First-principles data

At the transition-state theory with Eckart tunneling on PBE0-D3(BJ)//ωB97X-D3(BJ) level, the gas-phase protolysis PtH(MeCp)(CH3)2 + H2 → PtH2(MeCp)(CH3) + CH4 (remark: the same calculation in ωB97M-V missed its lab check on rates; part of the path wasn't followed, so the barrier may be higher) shows a log10 of the rate constant in cm³ molecule⁻¹ s⁻¹ (100 °C, high-pressure limit) of -35.4, a log10 of the rate constant in cm³ molecule⁻¹ s⁻¹ (200 °C, high-pressure limit) of -30.4, a log10 of the rate constant in cm³ molecule⁻¹ s⁻¹ (300 °C, high-pressure limit) of -27.2 and a log10 of the rate constant in cm³ molecule⁻¹ s⁻¹ (400 °C, high-pressure limit) of -24.9.
According to RPBE ΔSCF on r2SCAN+rVV10 geometries, a surface Si atom (bonded to 4 Ni and Si, and to C and B of the adsorbate; level with the adsorbate-free surface's top heavy atom) beside intact adsorbed BMe3 on clean NiSi(010) (Pnma setting, b the shortest axis) (coverage 0.89 per nm²) (remark: its lab check passed, but had no case like this; the thin slab distorts; the surface is metastable, as it has a lower form) has a core-level Si 2p3/2 binding energy (from the Fermi level, calibrated to one measured line) of 100.11 eV and a core-level Si 2p3/2 binding-energy shift (relative to the substrate's own line) of 0.43 eV.
At the PBEsol on HSE06 geometries level, the (Y_Hf–Zr_Hf) defect complex in hafnium(IV) oxide (space group Pca2_1, orthorhombic) (charge +1, spin 1, about C1 symmetry, nucleus: Hf with 7 O at 2.05 to 2.21 Å, 4.2 Å from the atom with the most spin) (remark: the electron may be partly the host's own; the isotropic part lacks core polarization) shows an isotropic ¹⁷⁷Hf hyperfine coupling a of -8.36 MHz and an axial ¹⁷⁷Hf hyperfine coupling b (A∥ = a + 2b) of 0.23 MHz.
At the rev-vdW-DF2//r2SCAN+rVV10 level, the etch step (*Ge)GeH2(OH) → *GeH + GeH(OH)(g) (GeH(OH) leaving) on Ge(111), with one H on each top Ge atom (1.25 nm² cell) (remark: r2SCAN+rVV10 missed its lab check on barriers) shows an activation barrier of 1.44 eV and an overall barrier (largest rise from any state to a later one, desorption included) of 1.44 eV.
At the r2SCAN+rVV10 level, the ligand transfer F* + SiH4 → H* + SiH3F, which hands H to a top Zn atom (originally bonded to 4 F and 1 O) on fluorinated w-ZnO(10-10) (11.9 F/nm²) (1.34 nm² cell) (remark: the surface is metastable, as it has a lower form) shows a length of the new H-Zn bond in the product of 1.57 Å.
According to finite-field PBEsol, those unreacted O-H bonds that were held in place (16 per cell) around the step Ru(chd)(CO)3 → Ru(chd)(CO)2* + CO (chd = 1,3-cyclohexadiene) on hydroxylated alpha-Al2O3 (0001) carrying 15.3 × 10¹⁴ bridging OH/cm² (1.4 nm² cell) (remark: not checked against measurements; each bond is taken as a local mode) has a summed infrared intensity of their stretches (before the step, field normal to the surface) of 85 km/mol.
At the PBEsol ΔSCF on r2SCAN+rVV10 geometries level, a C atom (bonded to 2 C and N) of intact adsorbed aniline on hydroxylated anatase TiO2(001), with 4.7 terminal OH per nm² (coverage 0.78 per nm²) (remark: not checked against measurements; the real surface's full reconstruction is left out) shows a core-level C 1s binding-energy shift (relative to C bonded to N and 2 C in gaseous aniline) of -0.09 eV.
At the PBE0-D3(BJ)/SMD//B3LYP-D4 level, aqueous H2O2/HF oxidation of the Si-H bond, with Si(SiH3)3-H as a cluster model of silicon (3 further explicit waters, etchant at 1 mol/L, its parts already together, one-step oxidation) (remark: this method missed its lab check; the change with temperature is unreliable) shows a log10 of the Eyring rate per bond in s⁻¹ (80 °C, 1 mol/L of preassociated etchant) of -7.9.
At the G0W0@ωB97X-D3(BJ)//ωB97X-D3(BJ) level, gaseous AlMe3(CO) (name: carbonyltrimethylaluminium) (remark: not checked against measurements) shows a binding energy of occupied level 8 (counted from the highest, with levels of like energy grouped) of 21.5 eV and a binding energy of occupied level 9 (counted from the highest, with levels of like energy grouped) of 37.1 eV.
At the r2SCAN-D4//ωB97X-D3(BJ) level, the gas-phase protolysis BCl2F + HF → BClF2 + HCl (remark: the same calculation in ωB97M-V missed its lab check on activation energies) shows an activation enthalpy at 298 K (from separated reactants, singlet path) of 35.0 kJ/mol.
At the DD-r2SCAN level, Sr_Zr in monoclinic zirconium(IV) oxide (space group P2_1/c, monoclinic) (net spin 2 μB at charge +2 and 1 μB at charge +1, in a metastable form at charge +1) (remark: the same atoms are lower as another defect; the host also self-traps holes; from an extrapolated curve; such barriers missed their lab check, and real ones can be far lower) shows a classical capture barrier from the configuration-coordinate curves (hole capture at charge +1) of 0.03 eV and a Marcus capture barrier (hole capture at charge +1) of 0.05 eV.
According to r²SCAN, a Zn atom (bonded to 4 O; to 5 O without the defect; 2.51 Å from the defect) at interstitial H (charge -1; as H on metal; nearest metals In at 1.9 Å, In at 2.0 Å, Zn at 2.5 Å, In at 3.0 Å and In at 3.6 Å) in a-InGaZnO (In:Ga:Zn = 10:1:1) (remark: such values missed their lab check; a learned potential made the glass; usually not the lowest form at this charge) has a quadrupole coupling C_Q of ⁶⁷Zn of -22.8 MHz and a field-gradient asymmetry η of 0.80.
At the HSE06 ΔSCF on r2SCAN+rVV10 geometries level, a C atom (in C10H18HfNO; bonded to 3 H and C; one of 2 alike) of the adsorbed product of the step O-Hf(C5H5)(NMe2)2* + iPrOH → O-Hf(C5H5)(NMe2)(OiPr)* + HNMe2 (earlier: HfCp(NMe2)3 binds at O-H and loses NMe2 as HNMe2) on α-cristobalite SiO2 (101) with silanol number α_OH = 4.9 nm⁻² (single silanols) (coverage 0.61 per nm²) (remark: not checked against measurements; the product may have lower forms) shows a core-level C 1s binding-energy shift (relative to C bonded to 3 H and C in gaseous iPrOH, a mean over 2 such atoms) of -0.61 eV.
According to PBEsol ΔSCF on r2SCAN+rVV10 geometries, a C atom (bonded to H, 2 C and Ru; C-C 1.42 to 1.44 Å, C-Ru 2.24 Å; one of 5 alike) of intact adsorbed RuCp2 on uncovered (111) face of iridium (coverage 0.98 per nm²) (remark: not checked against measurements; partly dissociated, with a bond stretched by over 18%; at best metastable, as a reacted form is lower; a charge-transfer final state, so the main line may lie higher) has a core-level C 1s binding-energy shift (relative to C bonded to H, 2 C and Ru in gaseous RuCp2, after adding the adsorbate-free surface's work function) of 0.07 eV.
According to harmonic transition-state theory on rev-vdW-DF2, the reaction Ru(cymene)(chd)* → Ru(cyclo[C(CH(CH2)(CH3))CHCHC(CH3)CHCH])(chd)* + H* on Ru(10-15) precovered with 11.8 H per nm² (1.69 nm² cell, chd: 1,3-cyclohexadiene, cymene: p-cymene) (remark: this method missed its lab check on clean surfaces' barriers; an adsorbate's ring lies on the surface, and has nearly left its metal; an adsorbed state may be short-lived; it may split as it lands; the barrier may be far too high, as the path may not begin at the reactant's lowest pose; may be too fast, as any rise to the separated fragments isn't counted) has a log10 of the forward rate constant in s⁻¹ (200 °C) of 0.8, a log10 of the forward rate constant in s⁻¹ (300 °C) of 2.7 and a log10 of the forward rate constant in s⁻¹ (400 °C) of 4.1.
According to r2SCAN on HSE06 geometries, Li_C in cubic diamond (carbon) (charge -2, spin 1/2, about C3v symmetry, nucleus: C with 3 C at 1.47 to 1.50 Å and 1 Li at 1.70 Å, 2.8 Å from the atom with the most spin, mean of 3 alike) has a net spin on the atom (in its Voronoi cell) of 0.077 electrons.
According to HSE06 on r2SCAN+rVV10 geometries, Mg-Ge co-doped wurtzite GaN with 8.33% Mg and 8.33% Ge on the cation sites (stress-free, one quasi-random Ga40Mg4Ge4N48 cell, uniform polarization reversal through the layered hexagonal structure) (remark: not checked against measurements) has a switching barrier of 437.8 meV per formula unit.
At the RPBE//rev-vdW-DF2 level, RhCl(CO)2 adsorbed on Rh(211) precovered with 7.5 NH per nm² (1.07 nm² cell) (remark: the same calculation in rev-vdW-DF2 missed its lab check on clean surfaces; the layer rearranges into a higher form than its reference, and a lower one may exist; an adsorbed state may be short-lived) shows an adsorption energy (negative if bound) of -1.37 eV.
At the LDA on r2SCAN+rVV10 geometries level, a slab model of the antipolar orthorhombic Pbca HfO2 (001) surface (free-standing, 6 cation layers) (indexed on a 10.0 × 5.2 × 5.0 Å cell, bare, doped with 1 Al for Hf and 1 interstitial H per 52 Å² cell, dopants in the second cation layer) (remark: not checked against measurements; includes a lasting rearrangement of the host; includes a move of the H to the surface) shows a solution energy (taking up corundum and H2O and giving off monoclinic HfO2) of -0.793 eV per Al and a change on doping in the vacuum-level step (face near the dopants minus far face) of -0.92 eV.
At the r²SCAN level, w-Zn0.67Mg0.33O with 4.17% Sn and 4.17% compensating vacancies on the cation sublattice (stress-free, one quasi-random Zn28Mg16Sn2O48 cell, lowest unconstrained path found for polarization reversal in 48 formula units) (remark: not checked against measurements) shows a switching barrier of 16.4 meV per formula unit.
At the r²SCAN level, Y impurity in tantalum(IV) carbide (space group Fm-3m, cubic) (rich limits set by the pure elements or spontaneous vacancies, ignoring other compounds) (remark: this method missed its lab check) shows an equilibrium activation energy of diffusion by Ta vacancies, from its most stable site (Ta-rich) of 8.00 eV and an equilibrium activation energy of diffusion by Ta vacancies, from its most stable site (C-rich) of 7.37 eV.
At the harmonic transition-state theory on r2SCAN+rVV10//rev-vdW-DF2 level, Al(CH3)F2(a) → Al(CH3)F(a) + F(a) on RuAl(110)-Al/Ru (remark: the same calculation in rev-vdW-DF2 missed its lab check on barriers; the slab's lower magnetic state isn't used) shows a log10 of the forward rate constant in s⁻¹ (200 °C) of 7.5, a log10 of the forward rate constant in s⁻¹ (300 °C) of 8.7, a log10 of the forward rate constant in s⁻¹ (400 °C) of 9.6, a log10 of the backward rate constant in s⁻¹ (300 °C, per site at unit coverages) of 13.1 and a log10 of the reaction probability per collision from the gas (300 °C) of 0.0.
According to ωB97M-V/SMD//B3LYP-D4, the reaction of H3PO4 with Ga(OH)F(H2O)–OGa(OH)2(H2O) (model compound for Ga2O3) that cleaves the Ga–O linkage in aqueous solution (3 further explicit waters, etchant at 1 mol/L, a path on which the metal first binds the new group) (remark: this method missed its lab check; includes the metal's uptake of water; the metal may hold too few waters; forms with a further bridge, which can be much lower, were left out) has an electronic energy of the reactant complex relative to the separated reactants of -140.9 kJ/mol, an electronic energy of the first transition state relative to the separated reactants (Ga-O forms) of -114.7 kJ/mol, an electronic energy of the intermediate relative to the separated reactants (with the bond whole and a new group other than water on the metal) of -161.5 kJ/mol, an electronic energy of the second transition state relative to the separated reactants (Ga-O breaks) of -97.5 kJ/mol and an electronic energy of the product complex relative to the separated reactants of -146.4 kJ/mol.
At the HISS + transition-state theory with a kT/h prefactor level, an intact Al-O bond near the Al2O3/4H-SiC interface on the (0001) face (1.3 Å into the amorphous Al2O3 from interface 1, the Si face, (0001), of 4H-SiC against Al2O3, total charge 0, reaction: Al-O + H2O → Al-OH + H-O) (remark: one path at one site in one model; an end point may not be fully relaxed; r2SCAN's zero-point terms may not suit the hybrids; not checked against measurements) shows a log10 of the zero-point-corrected forward rate per second (at 125 °C) of -3.6, a log10 of the zero-point-corrected forward rate per second (at 400 °C) of 3.4, a log10 of the zero-point-corrected reverse rate per second (at 125 °C) of 10.7 and a log10 of the zero-point-corrected reverse rate per second (at 400 °C) of 11.9.